Calculated properties

With optB88-vdW//rev-vdW-DF2, we obtain for breakdown of SiI₂CH₂CHCH₂ already adsorbed on Co/Si-terminated CoSi(100) into CH₂CHCH₂* and SiI₂* (remark: the same calculation in rev-vdW-DF2 missed its lab check; a pose with a barely broken bond is lower; close to its periodic image, so may depend on the cell's size) an activation barrier from the adsorbed reactant of 0.78 eV. Calculations on an isolated Mn⁰–Ga⁰ atom pair (lowest-energy state found, with respect to the isolated atoms) with scalar-relativistic PBE0 (remark: not checked against measurements) yield an interaction energy (0.6 Å apart) of 662.7 eV, an interaction energy (0.7 Å apart) of 389.6 eV, an interaction energy (0.8 Å apart) of 241.4 eV, an interaction energy (0.9 Å apart) of 151.3 eV, an interaction energy (1 Å apart) of 95.32 eV and an interaction energy (1.1 Å apart) of 61.21 eV. Calculations on Mo on Be's site in wurtzite BeO (P63mc) (with the pure elements as reservoirs) with r2SCAN with HSE06 band edges (remark: not checked against measurements) yield a formation energy with Fermi level in mid gap of 9.12 eV and a most stable charge with Fermi level in mid gap of 1 e. With rev-vdW-DF2, we obtain for the reaction Rh(cyclo[CCHCHCHCH])(CO)2* → Rh(CO)2* + cyclo[CCHCHCHCH]* on Al/Rh-terminated RhAl(110) (remark: this method missed its lab check; the barrier may be too low, as DFT didn't follow the whole path) an activation barrier from the adsorbed reactant of 1.26 eV. Calculations on tetrakis(ethylmethylamido)hafnium adsorbed on a full inhibitor layer of trimethoxy(propyl)silane (bound by Si(nPr)(OMe)3 → SiC5H13O2* + CH2O* + ½ H2; 2.0 per nm²), less one molecule per cell, on bare W(110) (1.48 nm² cell, gas at 10 Pa) with transition-state theory on r2SCAN+rVV10 (remark: not checked against measurements; the reference layer relaxed to a lower form; with estimated vibrations) yield a log10 of the equilibrium fractional coverage by the intact molecule, ignoring reactions (250 °C) of -4.3. Calculations on NH₂⁻ formation from AlCl₂(NH₂) by gas-phase DEA with loss of neutral AlCl₂ with PBE0-D3(BJ)//ωB97X-D3(BJ) (remark: not checked against measurements) yield a thermochemical threshold energy at 0 K of 3.83 eV. Calculations on the reaction Rh(C2H5)(PF3)2* → Rh(PF3)2* + C2H5* on Rh(111) with RPBE//rev-vdW-DF2 yield an activation barrier from the adsorbed reactant of 0.67 eV. With r2SCAN+rVV10, we obtain for Pd_4 adsorbed on the (2×2) O(hcp)/Ru(0001) surface at 0.25 ML O coverage (energetically preferred 3D or upright adsorption geometry) (remark: the slab's magnetism may be an artefact) a shortest Pd-Pd distance within the cluster of 2.59 Å, a shortest distance to a surface Ru atom of 2.61 Å, a net Bader charge on the cluster of -0.14 e, a net Hirshfeld spin moment on the cluster of 0.0 μB and an adhesion energy against the free cluster frozen in this shape (positive if bound) of 7.08 eV.